Calculated properties

Crystal  Case  Method  Remark  log10(k∞,max/s⁻¹) at 200 °C  log10(k∞,max/s⁻¹) at 300 °C  log10(k∞,max/s⁻¹) at 400 °C
the gas-phase reaction Zr(OMe)3(OiPr) → Zr(OMe)3 + OiPr  -  a collision-limit estimate on ωB97M-V//PBE0-D3(BJ)  not checked against measurements  -32.6  -23.4  -16.9
gas-phase reaction ZnCl(NMe2) → ZnCl + NMe2  -  a collision-limit estimate on r2SCAN-D4//PBE0-D3(BJ)  not checked against measurements  -9.6  -4.7  -1.2
the gas-phase reaction ScCl2(NHtBu) → ScCl2 + NHtBu  -  a collision-limit estimate on ωB97M(2)//PBE0-D3(BJ)  not checked against measurements  -25.4  -17.5  -12.0
gas-phase reaction Sn(vinyl)4 → Sn(vinyl)3 + vinyl  -  a collision-limit estimate on ωB97M-V//PBE0-D3(BJ)  not checked against measurements  -16.2  -10.0  -5.7
gas-phase reaction [In(OSiMe3)3]2 → 2 In(OSiMe3)3  -  a collision-limit estimate on PBE0-D3(BJ)  not checked against measurements  -6.5  -1.4  2.1
the gas-phase reaction Fe(C6H6)(chd) → Fe(C6H6) + chd  chd: 1,3-cyclohexadiene  a collision-limit estimate on ωB97M(2)//PBE0-D3(BJ)  not checked against measurements; the functionals disagree widely; far from the other functionals  -26.2  -18.1  -12.4
gas-phase reaction Y(vinyl)Cl2 → YCl2 + vinyl  -  a collision-limit estimate on ωB97M-V//PBE0-D3(BJ)  not checked against measurements  -20.1  -13.3  -8.6
gas-phase reaction AlH3(OH2) → AlH3 + H2O  -  a collision-limit estimate on PBE0-D3(BJ)  not checked against measurements  7.4  8.9  9.9
gas-phase reaction CrO2Cl2 → CrO2Cl + Cl  -  a collision-limit estimate on ωB97M(2)//PBE0-D3(BJ)  not checked against measurements  -20.8  -14.2  -9.5
gas-phase reaction BCl2(NEtMe) → BCl(NEtMe) + Cl  -  a collision-limit estimate on ωB97M-V//PBE0-D3(BJ)  not checked against measurements  -39.1  -29.2  -22.3
gas-phase reaction ScCp2(NHtBu) → ScCp2 + NHtBu  -  a collision-limit estimate on PBE0-D3(BJ)  not checked against measurements  -15.9  -9.5  -5.0
gas-phase reaction Fe(Me-amd)3 → Fe(Me-amd)2 + Me-amd  Me-amd: N,N'-dimethylacetamidinato  a collision-limit estimate on r2SCAN-D4//PBE0-D3(BJ)  not checked against measurements; a ground state's spin is unsure  -3.7  0.5  3.4